Calculated properties

At the B3LYP-D4/C-PCM with no outer waters level, the uncharged aqueous species [Cu(H2PO4)(H2O)3] (roughly tetrahedral, singlet, ligand bound by 1 phosphoryl O, protonated at phosphoryl O ×2; ligand, in any protonation state: phosphate) shows a bond length from Cu to the ligand's phosphoryl O of 2.005 Å, a shortest bond length from Cu to water of 2.029 Å and a longest bond length from Cu to water of 2.380 Å.